Calculated properties

Formula	Space group	Theory	Remark	Compression modulus [GPa]
Sc6IrSb2	P-62m, No. 189	PBEsol	-	85
Zr2NiAsP	P63/mmc, No. 194	PBEsol	-	163
NbCo3C4	Pm-3m	PET-OMat-S (machine-learned potential)	-	256
InGa3AlP5	Cm, No. 8	PBEsol	-	81
AuCuIn2Te4	I-4	PBEsol	-	51
Ti4ZnN3	P63/mmc, No. 194	GFN1-xTB (tight binding)	-	171
Rb2Hg2SnI4	I4/mmm, No. 139	MACE-MPA-0 (machine-learned potential)	-	13
VSnS4	P21/c, No. 14	r2SCAN	doubtful	71
CdZr3	Fmmm, No. 69	PBEsol	-	102
Pd7CuAu	Cm, No. 8	PET-OMAD-S (machine-learned potential)	-	189
Hf3Zr3AuSb2	P-62m	PBEsol	-	132
Sn4GeC3	Cm	PET-OMAD-S (machine-learned potential)	-	84